Simulation summary

YbP5O14 (C2/c) by hybrid DFT (HSE06) -> theoretical bandgap energy 5.02 eV
Na3MnIn3S8 (R-3m) by hybrid DFT (HSE06) -> theoretical bandgap energy 1.48 eV
LaCaAsSe (R3m, no. 160) by hybrid DFT (HSE06) -> theoretical bandgap energy 1.29 eV
ZrCrCuS$_{4}$ (Imma, no. 74) by hybrid DFT (HSE06) -> theoretical bandgap energy 0.88 eV
Re$_{2}$ZnSr$_{4}$O$_{12}$ (R$\bar{3}$m, no. 166) by GW (G0W0 from r2SCAN) -> theoretical bandgap energy 3.68 eV
Am$_{2}$NpO$_{6}$ (P$\bar{3}$m1, no. 164) by DFT (r2SCAN) -> theoretical bandgap energy 0.00 eV
RbCaMn2Br8 (P-3) by r2SCAN+U+rVV10 -> theoretical bandgap energy 0.00 eV
BeRb$_{2}$Cl$_{4}$ (P2$_{1}$/m, no. 11) by hybrid DFT (HSE06) -> theoretical bandgap energy 6.85 eV
Rb2Li2CaBr6 (C2/m) by hybrid DFT (HSE06) -> theoretical bandgap energy 5.44 eV
Ir$_{2}$Ba (P6/mmm, no. 191) by hybrid DFT (HSE06) -> theoretical bandgap energy 0.00 eV
LuSI (Pmmn, no. 59) by hybrid DFT (HSE06) -> theoretical bandgap energy 3.41 eV
Cs2Mo4O13 (P-1) by hybrid DFT (HSE06) -> theoretical bandgap energy 4.62 eV
Cr2(PO4)3 (R-3c) by hybrid DFT (HSE06) -> theoretical bandgap energy 0.10 eV
Li3CmI6 (C2) by hybrid DFT (HSE06) -> theoretical bandgap energy 3.88 eV
C$_{10}$H$_{6}$N$_{2}$O$_{4}$Se$_{2}$ (P2$_{1}$/c, no. 14) by hybrid DFT (HSE06) -> theoretical bandgap energy 1.88 eV
VFeNaTe$_{3}$ (P2$_{1}$/m, no. 11) by hybrid DFT (HSE06) -> theoretical bandgap energy 0.00 eV
MgCoP$_{2}$O$_{7}$ (magnesium cobalt pyrophosphate) (P2$_{1}$/c, no. 14) by hybrid DFT (HSE06) -> theoretical bandgap energy 4.92 eV
CuInZrTe3 (Pnma) by r2SCAN+rVV10 -> theoretical bandgap energy 0.00 eV
GaIrVLi (F$\bar{4}$3m, no. 216) by hybrid DFT (HSE06) -> theoretical bandgap energy 1.02 eV
Li2Fe2SiO6 (C222) by hybrid DFT (HSE06) -> theoretical bandgap energy 4.47 eV
CuSe$_{2}$O$_{5}$ (copper diselenite) (C2/c, no. 15) by hybrid DFT (HSE06) -> theoretical bandgap energy 3.68 eV
InAu$_{3}$Pd$_{2}$ (Fddd, no. 70) by hybrid DFT (HSE06) -> theoretical bandgap energy 0.00 eV
Na3LiP2O7 (C2221) by GW (G0W0 from r2SCAN) -> theoretical bandgap energy 8.95 eV
Sn$_{2}$PtPd$_{3}$Gd$_{2}$ (P3m1, no. 156) by DFT (r2SCAN) -> theoretical bandgap energy 0.00 eV